PBE0@PBE run on CdSnF6 [No. 148], neutral tin self-interstitial (Sn_{i}), 32-atom host supercell finished: calculated widest gap near the Fermi level = 3.699 eV, calculated gap between filled and empty levels = 3.699 eV
rSCAN run on NaCaBO3 [C2/c], Cl substituting for O (site 2 of 2), 16.7% Cl finished: calculated widest gap near the Fermi level = 2.479 eV, calculated gap between filled and empty levels = 0.000 eV
HSE03 run on Li5AgCl6 [No. 12] finished: calculated widest gap near the Fermi level = 5.111 eV, calculated gap between filled and empty levels = 5.111 eV
PBE+U run on cuprite copper(I) oxide, chlorine incorporated on the oxygen sublattice (Cl_{O}), 1/8 substitution finished: calculated widest gap near the Fermi level = 0.755 eV, calculated gap between filled and empty levels = 0.000 eV; vs measured: undoped Cu2O (Pn-3m): band gap = 2.2 eV (0 K)